compound	theory	remark	result
AgTaO3–LaxY1−xScO3 (x = 0.5) heterointerface on a (001) SrZr0.25Ti0.75O3 substrate	a dielectric-dependent hybrid+SOC	this method failed a lab check: barrier for electrons	conduction band offset of the second layer with respect to the first layer 2.39 eV
In0.5625Al0.125Ga0.3125As–In0.4375Al0.5625As0.875Sb0.125 heterointerface on a (001) InP substrate	HSE06+SOC	-	conduction band offset of the second layer with respect to the first layer 0.511 eV; valence band offset of the first layer with respect to the second layer 0.0462 eV; theoretical band gap of the first layer 0.771 eV; theoretical band gap of the second layer 1.33 eV
β-(AlxGa1−x)2O3 (x = 0.125)–β-(AlxIn1−x)2O3 (x = 0.75) heterointerface on a (−201) β-Al0.25Ga1.75O3 substrate	a dielectric-dependent hybrid+SOC	-	conduction band offset of the second layer with respect to the first layer 0.792 eV; theoretical band gap of the first layer 5.31 eV; theoretical band gap of the second layer 6.11 eV
Si1−xGex (x = 0.28125)–Si0.40625Ge0.53125Sn0.0625 heterointerface on a (001) Si0.625Ge0.375 substrate	HSE06+SOC	-	conduction band offset of the second layer with respect to the first layer 0.176 eV; valence band offset of the first layer with respect to the second layer -0.441 eV; theoretical band gap of the first layer 0.959 eV; theoretical band gap of the second layer 0.694 eV
Hg0.25Zn0.75S/MgS on ZnS0.75Se0.25(001)	HSE06+SOC	-	conduction band offset of the second layer with respect to the first layer 1.07 eV; valence band offset of the first layer with respect to the second layer 1.15 eV; theoretical band gap of the first layer 2.31 eV; theoretical band gap of the second layer 4.54 eV
Zn0.0625Cd0.9375Se/Zn0.125Mg0.875Se on InP(001)	HSE06+SOC	-	conduction band offset of the second layer with respect to the first layer 1.13 eV; valence band offset of the first layer with respect to the second layer 0.814 eV; theoretical band gap of the first layer 1.36 eV; theoretical band gap of the second layer 3.30 eV
InxGa1−xAs (x = 0.8125)–In0.5Al0.1875Ga0.3125As0.3125P0.6875 heterointerface on a (001) InP substrate	HSE06+SOC	-	conduction band offset of the second layer with respect to the first layer 0.621 eV; valence band offset of the first layer with respect to the second layer 0.344 eV; theoretical band gap of the first layer 0.421 eV; theoretical band gap of the second layer 1.39 eV
GaN–In0.1875Al0.375Ga0.4375N heterointerface on a (0001) GaN substrate	HSE06+SOC	-	conduction band offset of the second layer with respect to the first layer -0.0762 eV; theoretical band gap of the first layer 3.22 eV; theoretical band gap of the second layer 3.20 eV
In0.4375Al0.5Ga0.0625As0.75Sb0.25–In0.4375Al0.5Ga0.0625As0.25Sb0.75 heterointerface on a (001) GaSb substrate	HSE06+SOC	-	conduction band offset of the second layer with respect to the first layer 0.377 eV; valence band offset of the first layer with respect to the second layer -0.289 eV; theoretical band gap of the first layer 0.897 eV; theoretical band gap of the second layer 0.985 eV
PbTiO3–SrZrxSn1−xO3 (x = 0.5) heterointerface on a (001) GdScO3 substrate	a dielectric-dependent hybrid+SOC	this method failed a lab check: barrier for electrons	conduction band offset of the second layer with respect to the first layer 2.69 eV
GaAs1−xSbx (x = 0.4375)–InxAl1−xP (x = 0.5625) heterointerface on a (001) GaAs substrate	HSE06+SOC	-	conduction band offset of the second layer with respect to the first layer 0.0488 eV; valence band offset of the first layer with respect to the second layer 1.29 eV; theoretical band gap of the first layer 0.866 eV; theoretical band gap of the second layer 2.20 eV
HgxCd1−xTe (x = 0.6875)–Zn0.1875Cd0.625Mg0.1875Te heterointerface on a (001) CdTe substrate	HSE06+SOC	-	conduction band offset of the second layer with respect to the first layer 1.02 eV; valence band offset of the first layer with respect to the second layer 0.432 eV; theoretical band gap of the first layer 0.105 eV; theoretical band gap of the second layer 1.56 eV
In0.25Ga0.75As0.3125Sb0.6875–In0.125Al0.75Ga0.125As0.1875Sb0.8125 heterointerface on a (001) InAs substrate	HSE06+SOC	-	conduction band offset of the second layer with respect to the first layer 0.816 eV; valence band offset of the first layer with respect to the second layer 0.276 eV; theoretical band gap of the first layer 0.336 eV; theoretical band gap of the second layer 1.43 eV
In0.4375Ga0.5625As0.5Sb0.5–AlSb heterointerface on a (001) InAs substrate	HSE06+SOC	-	conduction band offset of the second layer with respect to the first layer 0.921 eV; valence band offset of the first layer with respect to the second layer 0.165 eV; theoretical band gap of the first layer 0.334 eV; theoretical band gap of the second layer 1.42 eV
Ge1−xSnx (x = 0.0625)–Si1−xGex (x = 0.28125) heterointerface on a (001) Si0.75Ge0.25 substrate	HSE06+SOC	-	conduction band offset of the second layer with respect to the first layer -0.280 eV; valence band offset of the first layer with respect to the second layer 0.895 eV; theoretical band gap of the first layer 0.401 eV; theoretical band gap of the second layer 1.02 eV
GaSb–InxAl1−xAs (x = 0.25) heterointerface on a (001) In0.7Al0.3As substrate	HSE06+SOC	-	conduction band offset of the second layer with respect to the first layer -0.0939 eV; valence band offset of the first layer with respect to the second layer 1.03 eV; theoretical band gap of the first layer 0.701 eV; theoretical band gap of the second layer 1.64 eV
Si0.03125Ge0.96875/Si0.4375Ge0.5625 on Ge(001)	HSE06+SOC	-	conduction band offset of the second layer with respect to the first layer -0.270 eV; valence band offset of the first layer with respect to the second layer 0.237 eV; theoretical band gap of the first layer 0.733 eV; theoretical band gap of the second layer 0.699 eV
In0.25Ga0.75As0.3125Sb0.6875–AlAs1−xSbx (x = 0.8125) heterointerface on a (001) InAs substrate	HSE06+SOC	-	conduction band offset of the second layer with respect to the first layer 0.703 eV; valence band offset of the first layer with respect to the second layer 0.433 eV; theoretical band gap of the first layer 0.336 eV; theoretical band gap of the second layer 1.47 eV
ZnxCd1−xSe (x = 0.0625)–Zn0.625Cd0.375Se0.5Te0.5 heterointerface on a (001) Zn0.125Cd0.875Se substrate	HSE06+SOC	-	conduction band offset of the second layer with respect to the first layer 0.629 eV; valence band offset of the first layer with respect to the second layer -0.483 eV; theoretical band gap of the first layer 1.41 eV; theoretical band gap of the second layer 1.55 eV
BaHfxSn1−xO3 (x = 0.25)–SrZrxHf1−xO3 (x = 0.75) heterointerface on a (001) BaHf0.25Sn0.75O3 substrate	a dielectric-dependent hybrid+SOC	this method failed a lab check: barrier for electrons	conduction band offset of the second layer with respect to the first layer 1.46 eV
GaAs0.3125Sb0.6875/InAs on In0.875Al0.125As(001)	HSE06+SOC	-	conduction band offset of the second layer with respect to the first layer -0.609 eV; valence band offset of the first layer with respect to the second layer 0.450 eV; theoretical band gap of the first layer 0.467 eV; theoretical band gap of the second layer 0.308 eV
InxGa1−xAs (x = 0.25)–In0.25Al0.6875Ga0.0625As heterointerface on a (001) In0.25Ga0.75As substrate	HSE06+SOC	-	conduction band offset of the second layer with respect to the first layer 0.669 eV; valence band offset of the first layer with respect to the second layer 0.373 eV; theoretical band gap of the first layer 0.883 eV; theoretical band gap of the second layer 1.92 eV
In0.25Ga0.75As0.3125P0.6875–In0.375Ga0.625As0.125P0.875 heterointerface on a (001) GaAs substrate	HSE06+SOC	-	conduction band offset of the second layer with respect to the first layer 0.00247 eV; valence band offset of the first layer with respect to the second layer 0.117 eV; theoretical band gap of the first layer 1.71 eV; theoretical band gap of the second layer 1.83 eV
In0.3125Ga0.6875As0.3125Sb0.6875/In0.0625Al0.9375As on InP(001)	HSE06+SOC	-	conduction band offset of the second layer with respect to the first layer 0.215 eV; valence band offset of the first layer with respect to the second layer 1.10 eV; theoretical band gap of the second layer 1.66 eV
InAs–In0.625Al0.375As0.875Sb0.125 heterointerface on a (001) In0.75Al0.25As substrate	HSE06+SOC	-	conduction band offset of the second layer with respect to the first layer 0.470 eV; valence band offset of the first layer with respect to the second layer 0.0899 eV; theoretical band gap of the first layer 0.316 eV; theoretical band gap of the second layer 0.875 eV
MgS1−xTex (x = 0.9375)–MgSe1−xTex (x = 0.75) heterointerface on a (001) CdTe substrate	HSE06+SOC	-	conduction band offset of the second layer with respect to the first layer -0.156 eV; valence band offset of the first layer with respect to the second layer 0.0315 eV; theoretical band gap of the first layer 2.81 eV; theoretical band gap of the second layer 2.69 eV
In0.1875Ga0.8125As/In0.25Al0.6875Ga0.0625P on GaAs(001)	HSE06+SOC	-	conduction band offset of the second layer with respect to the first layer 0.129 eV; valence band offset of the first layer with respect to the second layer 0.876 eV; theoretical band gap of the first layer 1.03 eV; theoretical band gap of the second layer 2.04 eV
GaN/In0.1875Al0.4375Ga0.375N on GaN(0001)	HSE06+SOC	-	conduction band offset of the second layer with respect to the first layer -0.0263 eV; theoretical band gap of the first layer 3.22 eV; theoretical band gap of the second layer 3.27 eV
InxGa1−xAs (x = 0.875)–AlAs1−xSbx (x = 0.3125) heterointerface on a (110) In0.375Al0.625As substrate	HSE06+SOC	-	conduction band offset of the second layer with respect to the first layer 0.854 eV; valence band offset of the first layer with respect to the second layer 0.332 eV; theoretical band gap of the first layer 0.418 eV; theoretical band gap of the second layer 1.60 eV
PbTiO3–CaZrO3 heterointerface on a (001) SrTiO3 substrate	a dielectric-dependent hybrid+SOC	this method failed a lab check: barrier for electrons	conduction band offset of the second layer with respect to the first layer 2.31 eV
In0.5625Ga0.4375As/In0.25Ga0.75As on InP(001)	HSE06+SOC	-	conduction band offset of the second layer with respect to the first layer 0.0863 eV; valence band offset of the first layer with respect to the second layer -0.0786 eV; theoretical band gap of the first layer 0.601 eV; theoretical band gap of the second layer 0.609 eV
InxGa1−xSb (x = 0.25)–AlAs1−xSbx (x = 0.5) heterointerface on a (001) GaAs0.25Sb0.75 substrate	HSE06+SOC	-	conduction band offset of the second layer with respect to the first layer 0.138 eV; valence band offset of the first layer with respect to the second layer 0.871 eV; theoretical band gap of the first layer 0.460 eV; theoretical band gap of the second layer 1.47 eV